| compound | symmetry | case | method | remark | mean phonon-defect scattering rate from the force-constant change alone (0.5 THz) [ns⁻¹] | mean phonon-defect scattering rate from the force-constant change alone (1 THz) [ns⁻¹] | mean phonon-defect scattering rate from the force-constant change alone (1.5 THz) [ns⁻¹] | mean phonon-defect scattering rate from the force-constant change alone (2 THz) [ns⁻¹] | mean phonon-defect scattering rate from the force-constant change alone (3 THz) [ns⁻¹] | mean phonon-defect scattering rate from the force-constant change alone (4 THz) [ns⁻¹] |
|---|---|---|---|---|---|---|---|---|---|---|
| ZnInGaO4 | R3m | Sr on Ga's site, ordered model, charge -1, no free-carrier scattering, 1e20 defects/cm³ | PBEsol (partly with r2SCAN force constants) + T-matrix and Boltzmann transport | the same calculation in r2SCAN missed its lab check on dopants that give free carriers; the defect's scattering is probably a little low; the real, disordered material conducts heat much less well | 0.030 | 0.58 | 4.9 | 130 | 69 | 74 |